Q: What does HSE06 give for trigonal Rb2NaMnH6 (P-3m1) (remark: doubtful)?
A: The calculated largest spacing between adjacent energy levels near the Fermi level is 2.525 eV.

Task: estimate the r2SCAN result for the (11-20) surface of MgNi4P2 (R-3m) (9.4 Å film).
Answer: mean distance to the closest neighbouring atom 2.282 angstrom, slab thickness between the outermost nuclei 7.852 angstrom and minimum interatomic distance 2.187 angstrom

Task: estimate the PBEsol result for a (100)-oriented monoclinic BiAs3Se6 surface (P2_1/m) (t_film = 21.9 Å).
Answer: E_vac − E_CBM 4.9 eV

Task: estimate the r2SCAN result for a neutral Li interstitial in RbGeSbBr6 (P312) (27-atom cell, from the pure elements) (remark: doubtful: the cell's symmetry or starting geometry may have kept it from a lower structure).
Answer: E_f -0.9 eV

Q: What does r2SCAN give for a (100)-oriented orthorhombic Zr2IrPtSi2 surface (Pmn2_1) (t_film = 5.8 Å)?
A: The average DOS within approximately ±0.2 eV of the Fermi level is 0.758 states/eV per atom.

Task: estimate the HSE06 result for a Te dopant on a P site in tetragonal Sc2HfP2 (P4/mbm) (1 in every 16 substituted) (remark: doubtful: it includes the strain energy of another functional's geometry).
Answer: energy of substitution 1.6 eV

Q: What does vdW-DF-C09 give for the (100) surface of TiMn2Ga5 (I4/mmm) (3.8 Å film)?
A: The net magnetic moment μ is 0.8 μB per atom.

Task: estimate the r2SCAN result for a Si dopant on an In site in hexagonal MgZr4InC2 (P-6m2) (1 in every 4 substituted).
Answer: energy of substitution 0.3 eV

Q: What does r2SCAN give for tetragonal Ti2TaMn (P4/mmm)?
A: The average DOS within approximately ±0.2 eV of the Fermi level is 0.816 states/eV per atom and the average Fermi velocity is 3.608 10⁵ m/s.

Task: estimate the r2SCAN+SOC result for a Pd dopant on a Pt site (site 3 of 3) in tetragonal RhPt5 (P4/mmm) (1 in every 45 substituted).
Answer: average DOS within approximately ±0.4 eV of the Fermi level 1.410 states/eV per atom

Task: estimate the HSE06 result for a (100)-oriented monoclinic Ba2CoB2O6 surface (C2/m) (t_film = 12.5 Å) (remark: not the ground state).
Answer: largest local spin magnetic moment μ_spin 2.722 μ_B

Task: estimate the MACE-MPA-0 (machine-learned potential) result for the (10-11) surface of MgFe6Ge4 (R-3m) (4.2 Å film).
Answer: surface energy per unit area 1.3 J/m^2